DFT results

bare Cu(111), C atom (bonded to 3 H and C; one of 2 alike) of intact adsorbed HNEt2, coverage 1.14 per nm² by r²SCAN+rVV10 => minimum C–H bond length 1.09 angstrom, length of the longest carbon–hydrogen bond 1.10 angstrom, C-C bond distance 1.51 angstrom, height z (z = 0 at the top heavy atom of the adsorbate-free surface) 3.2 angstrom
pristine In0.5Ga0.5As(110), C atom (bonded to 3 H and N; one of 4 alike) of intact adsorbed SiMe2(NMe2)2, surface concentration Γ = 0.69 nm⁻² by r²SCAN+rVV10 (remark: the alloy is an ordered stand-in) => minimum C–H bond length 1.09 angstrom, length of the longest carbon–hydrogen bond 1.10 angstrom, C–N bond length 1.45 angstrom, height z (z = 0 at the top heavy atom of the adsorbate-free surface) 3.5 angstrom
α-cristobalite SiO2(101) with 4.9 Q³ silanols/nm², C atom (in C6H16HfN2O; bonded to 2 H, N and C; one of 2 alike) of the adsorbed product of the step O-Hf(NEtMe)3* + O → O-HfO(NEtMe)2* + NEtMe (earlier: Hf(NEtMe)4 binds at O-H and loses NEtMe as HNEtMe), surface concentration Γ = 0.61 nm⁻² by r²SCAN+rVV10 (remark: the product may have lower forms) => minimum C–H bond length 1.09 angstrom, length of the longest carbon–hydrogen bond 1.10 angstrom, C–N bond length 1.45 angstrom, C-C bond distance 1.53 angstrom, height z (z = 0 at the top heavy atom of the adsorbate-free surface) 3.9 angstrom
bare (010)-oriented β-Ga2O3 surface, C atom (bonded to 3 H and C) of intact adsorbed EtSH, surface concentration Γ = 0.73 nm⁻² by r²SCAN+rVV10 (remark: the surface is metastable, as it has a lower form; at best metastable, as a reacted form is lower) => minimum C–H bond length 1.09 angstrom, length of the longest carbon–hydrogen bond 1.10 angstrom, C-C bond distance 1.51 angstrom, height z (z = 0 at the top heavy atom of the adsorbate-free surface) 2.2 angstrom
hydroxylated wurtzite ZnO(0001), with 5.6 bridging OH per nm², C atom (in C4H10AlO; bonded to 3 H and C; one of 2 alike) of the adsorbed product of the step O-H* + AlMe2(OiPr) → O-AlMe(OiPr)* + CH4, coverage 0.92 per nm² by r²SCAN+rVV10 (remark: the slab has an unscreened polarization field; the product may have lower forms) => minimum C–H bond length 1.09 angstrom, length of the longest carbon–hydrogen bond 1.10 angstrom, C-C bond distance 1.52 angstrom, height z (z = 0 at the top heavy atom of the adsorbate-free surface) 1.8 angstrom
clean c-TaN(100) with a distorted structure, C atom (bonded to 3 H and Pt, and to Ta of the surface) of intact adsorbed Pt(MeCp)Me3, surface concentration Γ = 0.65 nm⁻² by r²SCAN+rVV10 (remark: the thin slab distorts; the surface is metastable, as it has a lower form; partly dissociated, with a bond stretched by over 18%) => minimum C–H bond length 1.09 angstrom, length of the longest carbon–hydrogen bond 1.12 angstrom, C–Pt bond length 2.12 angstrom, C(adsorbate)-Ta(surface) bond distance 2.77 angstrom, height z (z = 0 at the top heavy atom of the adsorbate-free surface) 2.0 angstrom
adsorbate-free Co (0001) facet, C atom (in C2H5N; bonded to 2 H and N, and to 2 Co of the surface) of the adsorbed product of the step NMe2* → MeN=CH2* + H* (earlier: NMe2 is adsorbed alone), surface concentration Γ = 1.19 nm⁻² by r²SCAN+rVV10 (remark: the product may have lower forms) => minimum C–H bond length 1.09 angstrom, length of the longest carbon–hydrogen bond 1.15 angstrom, C–N bond length 1.39 angstrom, min. C-Co bond length (to surface) 2.06 angstrom, maximum C–Co bond distance to the substrate 2.12 angstrom, height z (z = 0 at the top heavy atom of the adsorbate-free surface) 1.8 angstrom
pristine AlN(10-10), C atom (in C9H17N2Zr; bonded to 3 H and N; one of 4 alike) of reacted ZrCp(NMe2)3 (split into C9H17N2Zr (on Al and N) and C2H6N (on Al)), surface concentration Γ = 0.59 nm⁻² by r²SCAN+rVV10 (remark: other products may be lower) => minimum C–H bond length 1.08 angstrom, length of the longest carbon–hydrogen bond 1.10 angstrom, C–N bond length 1.49 angstrom, height z (z = 0 at the top heavy atom of the adsorbate-free surface) 2.8 angstrom
adsorbate-free W (110) facet, C atom (bonded to 2 H and 2 C, and to W of the surface) of intact adsorbed tricarbonyl(1,3-cyclohexadiene)ruthenium, surface concentration Γ = 0.88 nm⁻² by r²SCAN+rVV10 (remark: partly dissociated, with a bond stretched by over 18%) => minimum C–H bond length 1.09 angstrom, length of the longest carbon–hydrogen bond 1.14 angstrom, C-C bond length (min) 1.52 angstrom, C-C bond length (max) 1.53 angstrom, C(adsorbate)-W(surface) bond distance 2.65 angstrom, height z (z = 0 at the top heavy atom of the adsorbate-free surface) 2.7 angstrom
pristine GaN(10-10), C atom (in C2H5; bonded to 3 H and C; 2.4 Å above the adsorbate-free surface's top heavy atom) of reacted AlEt3 (split into C2H5Al (on Ga and N) and 2 × C2H5 (on Ga)), surface concentration Γ = 1.01 nm⁻² by r²SCAN+rVV10 (remark: other products may be lower) => minimum C–H bond length 1.09 angstrom, length of the longest carbon–hydrogen bond 1.10 angstrom, C-C bond distance 1.53 angstrom
adsorbate-free Pd (111) facet, C atom (bonded to 2 H, O and C) of intact adsorbed EtOH, surface concentration Γ = 0.95 nm⁻² by r²SCAN+rVV10 => minimum C–H bond length 1.09 angstrom, length of the longest carbon–hydrogen bond 1.10 angstrom, C–O bond length 1.45 angstrom, C-C bond distance 1.50 angstrom, height z (z = 0 at the top heavy atom of the adsorbate-free surface) 3.0 angstrom
Ge(100)-(2×1) with one OH and one H coadsorbed on each dimer in a non-alternating arrangement along the row, C atom (in C2H5Zn; bonded to 2 H, C and Zn) of reacted ZnEt2 (split into C2H6OZn (with OH from the slab, on O) and C2H5 (on Ge)), surface concentration Γ = 0.78 nm⁻² by r²SCAN+rVV10 (remark: other products may be lower) => minimum C–H bond length 1.09 angstrom, length of the longest carbon–hydrogen bond 1.10 angstrom, C-C bond distance 1.53 angstrom, C–Zn bond length 1.93 angstrom, height z (z = 0 at the top heavy atom of the adsorbate-free surface) 2.1 angstrom